Calculated properties

DFT-r2SCAN predicts that an In atom (bonded to 5 O at 2.07 to 2.38 Å) in a-InGaZnO₄ obtained at a quenching rate of 270 K ps⁻¹ (defect-free, quenched sample 1) (remark: such values missed their lab check, which had only other elements; a learned potential made the glass) has a nuclear quadrupole interaction constant C_Q(¹¹⁵In) of 205 MHz and a quadrupolar asymmetry parameter ηQ of 0.16.

DFT-r2SCAN gives the 102 O atoms in a-In–Ga–Zn–O with cation ratio In:Ga:Zn = 3:2:1 (defect-free, quenched sample 1) (remark: such values missed their lab check; a learned potential made the glass) a ¹⁷O C_Q magnitude averaged over all sites of 3.69 MHz, an average absolute nuclear quadrupole coupling constant (C_Q) of ¹⁷O for the 51 sites with 3-fold metal coordination of 4.69 MHz and an average absolute nuclear quadrupole coupling constant (C_Q) of ¹⁷O for the 50 sites with 4-fold metal coordination of 2.65 MHz.

optB86b-vdW predicts that a 3-monolayer MoS₂ film with AbA–BcB–CaC stacking order (sites lettered from the bottom, anions in capitals) (remark: not checked against measurements) has an E_VBM − E_vac (top side) of -5.618 eV and an E_CBM w.r.t. the vacuum above the top surface of -4.520 eV.

DFT-r2SCAN gives the hcp Ru(0001) / 7 atomic planes of bcc Ta(110) / hcp Ru(0001) junction (listed from the bottom up, matched at 11:9:11 surface cells, strained by up to 0.1%, each crystal's close-packed rows turned from the last one's by 5° then 5°) (remark: an idealized interface) a bottom Ru net Bader charge per unit interface area of -5.3 e/nm², an electrons lost per unit area by the Ta (Bader analysis, negative if gained) of 10.6 e/nm² and a net Bader charge per unit area of the upper Ru of -5.3 e/nm².

rev-vdW-DF2 predicts that bcc Ta has a nearest-neighbour Ta-Ta distance of 2.857 Å.

HSE06-D3(BJ)//r²SCAN+rVV10 with a ωB97M-V cluster correction gives the reaction SiHCl(g) + H* → SiH2Cl* (insertion in a surface bond) at a surface Si atom on H-passivated Si(111) (1.15 nm² cell) (remark: not checked against measurements) an E(pre-reaction complex) − E(surface) − E(gas-phase reactant) of -0.54 eV and a reaction energy relative to the separated reactants of -2.34 eV.

r²SCAN-D4//ωB97X-D3(BJ) predicts that the gas-phase dissociative electron attachment e⁻ + ZnMe(OtBu) → ZnMe + OtBu⁻ (remark: not checked against measurements) has a thermodynamic threshold (T = 0 K) of 1.97 eV.

PBEsol on r²SCAN geometries gives vacancy-mediated migration of tungsten in Ti₅Si₃ in P6₃/mcm (on Ti's site, paired with a vacancy of Ti, rich limits set by the pure elements or spontaneous vacancies, ignoring other compounds) (remark: the same calculation in r2SCAN missed its lab check; diffusion in real samples may be far faster) an activation energy of diffusion with equilibrium vacancies, Ti-rich of 6.06 eV and an activation energy of diffusion with equilibrium vacancies, Si-rich of 4.72 eV.